subsurface interstitial S under the Rh(110) surface, 1.6 S atoms/nm², most stable site up to 2.15 Å deep by rev-vdW-DF2 (remark: a host atom moved far off its site) → height of S above the clean surface's top atoms -1.76 Å, distance from S to the nearest Rh 2.12 Å, Bader charge of S -0.15 e
transition state for diffusion of S into the Si-terminated C49-TiSi2(021) surface, axes a < c < b, 1.2 S atoms/nm², between its most stable site up to 2.37 Å deep and that 2.37 to 4.73 Å deep by rev-vdW-DF2 (remark: the real surface would probably be partly covered by its own adatoms) → height of S above the clean surface's top atoms -4.26 Å, distance from S to the nearest Ti 2.11 Å, distance from S to the nearest Si 2.28 Å, Bader charge of S -1.35 e
Si-terminated Mo3Si(110) with subsurface interstitial S, 1.5 S atoms/nm², most stable site 2.15 to 4.3 Å deep by rev-vdW-DF2 (remark: metastable, as a structure with a displaced host atom lies over 1 eV lower) → height of S above the clean surface's top atoms -3.96 Å, distance from S to the nearest Si 2.02 Å, distance from S to the nearest Mo 2.25 Å, Bader charge of S -1.36 e
the transition state for diffusion of S into the Si/Ti-terminated TiSi(210) surface, axes b < c < a, 1.0 S atoms/nm², between its most stable site up to 2.15 Å deep and that 2.15 to 4.3 Å deep by rev-vdW-DF2 (remark: the saddle leads to a state with a displaced host atom) → height of S above the clean surface's top atoms -3.73 Å, distance from S to the nearest Ti 2.21 Å, distance from S to the nearest Si 2.46 Å, Bader charge of S -1.27 e